Q: What does DFT (PBEsol) give for random substitution of aluminum by titanium in cubic AlNi (Pm-3m, No. 221) (6.1 defects per 100 lattice sites, i.e. 12% of the Al sublattice)?
A: The r.m.s. atomic displacement √⟨u²⟩ relative to the lattice sites is 0.02 Å and the ε_max, largest principal strain against the volume-matched perfect crystal, in any cell, ±2 pp is 0.2 %.